Simulation summary

With derived from the RPA on formation and cohesion (on PBEsol's orbitals), we obtain for lithium monosilicide [I41/a] a ΔEf per Li atom (RPA) of -0.39 eV.

With DFT (PBE), we obtain for Cs2Cd3Se4 [Ibam] a magnetization M of 0.0 μB per atom.

With r²SCAN+rVV10, we obtain for orthorhombic Ca5Sb3 (remark: the magnetic order is undecided) a largest atom-resolved magnetic moment of 0.08 μ_B, a magnetisation μ0M of 0.05 T and a lowest energy among non-FM spin configurations, referenced to FM of 69 meV per magnetic atom.

With DFT (PBE), we obtain for NiBeB [F-43m] a magnetization M of 0.0 μB per atom.

With r2SCAN meta-GGA, we obtain for dilithium metasilicate [C2221] a ρ_calc of 2.57 g/cm3, a signed distance to the hull of all other phases (positive above) of 34 meV per atom and an energy of cohesion of 5.42 eV per atom. Experimentally, Li2SiO3 (Cmc21) has a density of 2.52 g/cm³.

With r2SCAN meta-GGA, we obtain for the Lu-Co-Zn-Ga compound LuCoZnGa4 [Cmmm] an atomic volume of 16 Å3/atom.

With r²SCANh, we obtain for Cu3PSe2S2 [Pmn21] a formation energy of -0.3 eV per atom.

With a learned potential, which relaxed it where DFT didn't, we obtain for barium zirconium titanium oxide (Ba2ZrTi2O8) [P4bm] a volume of the structure optimised with an ML potential alone of 17.02 Å3/atom, a formation energy (MLIP relaxation, no DFT) of -3.340 eV per atom and an energy above hull (E_hull) from relaxation with only a machine learning interatomic potential of 185 meV per atom.

Calculations on ordered NbI2.5Cl0.5 [P-1] with r²SCAN+rVV10 yield a magnetization M of 0.0 μB per atom.

With r²SCAN+U, we obtain for manganese aluminum chloride (MnAl2Cl8) [C2/m] a theoretical VBM–CBM gap of 4.6 eV.

With r²SCAN+rVV10, we obtain for Ni3Si2Te4 [R-3m] a theoretical VBM–CBM gap of 0.0 eV.

Calculations on calcium magnesium nitride (Ca3Mg3N4) [P3m1] with r²SCAN+rVV10 yield a theoretical VBM–CBM gap of 1.6 eV.

With r2SCAN meta-GGA, we obtain for NaLiV2Cl6 [R3] a ρ_calc of 2.71 g/cm3, a signed distance to the hull of all other phases (positive above) of 25 meV per atom and an energy of cohesion of 3.82 eV per atom.

With r2SCAN meta-GGA, we obtain for hafnium nickel osmium boride (HfNiOsB) [Pmma] a magnetization M of 0.0 μB per atom.

Calculations on Ag2WTe4 [I-42m] with r²SCAN+rVV10 yield a formation energy of 0.0 eV per atom.

Calculations on the U-W compound U2W [P6/mmm] with PET-OMat, harmonic (on a structure that the potential relaxed and DFT didn't) yield a wavenumber of the lowest-lying q = 0 optical phonon computed with an ML potential (negative for an unstable mode) of 22 cm-1, an ω_max(Γ) (MLIP, no LO-TO splitting) of 151 cm-1, a lowest phonon frequency at cell-doubling wavevectors from a machine-learning potential (negative if imaginary) of 30 cm-1, a most negative phonon frequency (MLIP, 0 if no imaginary modes) of 0 cm-1, a maximum phonon frequency (machine-learning potential) of 187 cm-1 and an average vibrational frequency calculated with a machine-learned force field of 110 cm-1.